Calculations on Pd6CoAl2 (space group Fmmm, #69) with HSE12 (remark: not the ground state) yield a calculated bandgap of 0.00 eV. With r2SCAN, we obtain for In3TeSeS2 (space group P1, #1) a calculated bandgap of 0.00 eV. With MGGAC, we obtain for Mg2CdSn3O6 (space group Cm, #8) a calculated bandgap of 2.33 eV. With r2SCAN+rVV10, we obtain for TaVTi2Se8 (space group P-1) (on the lattice of TaVSn2Se8) a calculated bandgap of 0.00 eV.